Q: What does HSE06 on r2SCAN geometries give for an In atom (bonded to 5 O; to 4 O without the defect; 3.04 Å from the defect) at an O vacancy holding one H (charge +1; as H on metal; the missing O was bonded to 2 In and 1 Ga; nearest metals Ga at 1.8 Å, In at 2.2 Å, In at 3.0 Å, Ga at 3.7 Å and Ga at 3.7 Å) in InGaZnO$_4$ in the amorphous phase (remark: such values missed their lab check, which had only other elements; a learned potential made the glass)?
A: The quadrupole coupling constant C_Q of ¹¹⁵In is 277 MHz.

Q: What does r²SCAN give for an In atom (neighbours O at 2.08, 2.13, 2.31, 2.40 and 2.61 Å; H at 1.81 Å; nearest metal In at 3.22 Å; 1.81 Å from the defect) at an O vacancy holding one H (charge +1; as H on metal; the missing O was bonded to 3 In; nearest metals In at 1.9 Å, In at 2.3 Å, In at 2.4 Å, In at 3.4 Å and In at 4.0 Å) in In$_2$O$_3$ in the amorphous phase (remark: such values missed their lab check, which had only other elements; a learned potential made the glass)?
A: The quadrupole coupling constant C_Q of ¹¹⁵In is -287 MHz and the EFG asymmetry parameter η is 0.63.

Q: What does HSE06 on r2SCAN geometries give for an In atom (bonded to 5 O and 1 H; to 6 O without the defect; 1.92 Å from the defect) at an O vacancy holding two H (charge 0; as two H on metals; the missing O was bonded to 3 In and 1 Ga; nearest metals Ga at 1.8 Å, In at 2.3 Å, In at 2.7 Å, In at 2.7 Å and In at 3.4 Å) in amorphous In-Ga-Zn oxide (In:Ga:Zn = 3:1:1) (remark: such values missed their lab check, which had only other elements; a learned potential made the glass)?
A: The quadrupole coupling constant C_Q of ¹¹⁵In is 179 MHz.

Q: What does LAK on r2SCAN geometries give for an In atom (bonded to 6 O; 3.50 Å from the defect) at interstitial H (charge -1; as H on metal; nearest metals Zn at 1.6 Å, Ga at 1.8 Å, In at 3.0 Å, Zn at 3.5 Å and In at 3.5 Å) in amorphous indium gallium zinc oxide with an atomic ratio of In:Ga:Zn = 2:1:2 (remark: such values missed their lab check, which had only other elements; a learned potential made the glass; usually not the lowest form at this charge; includes a lasting rearrangement of the glass)?
A: The quadrupole coupling constant C_Q of ¹¹⁵In is -129 MHz.